1. MoSi₂ (space group I4/mmm, No. 139), C11b phase, (100) equibiaxial tensile strain, relaxed along the plane normal: r2SCAN (remark: not checked against measurements; approximate; only a few wavevectors were tested) soft-phonon-limited theoretical strength (true stress) 29.3 GPa, biaxial engineering strain at first instability 8.9 %
2. Al (space group Fm3̄m, No. 225), fully relaxed (111)[112̄] shear deformation: r2SCAN (remark: not checked against measurements; approximate; only a few wavevectors were tested) soft-phonon-limited theoretical strength (true stress) 3.93 GPa, engineering shear strain at the onset of instability 15.3 %
3. Ga₂O₃ (space group C2/m, No. 12), β-Ga2O3-type structure, b < c < a, β = 104°, equibiaxial tensile strain in the (100) plane, relaxed along the plane normal: r2SCAN (remark: not checked against measurements; approximate; only a few wavevectors were tested) σ_true at first loss of stability (elastic instability) 13.9 GPa, biaxial engineering strain at first instability 6.7 %
4. WSi₂ (space group I4/mmm, No. 139), C11b-type, [001] tensile test with a constant 2 GPa hydrostatic tensile preload, lateral and shear stresses relaxed, stress and strain zeroed at the preload: r2SCAN (remark: not checked against measurements; approximate; only a few wavevectors were tested) soft-phonon-limited theoretical strength (true stress) 31.9 GPa, tensile ε_eng at instability onset 9.4 %
5. Ir (space group Fm-3m), in hydrostatic tension: r2SCAN (remark: not checked against measurements; approximate; only a few wavevectors were tested) soft-phonon-limited theoretical strength (true stress) 45.2 GPa, mean linear strain ε_eng at first instability 7.1 %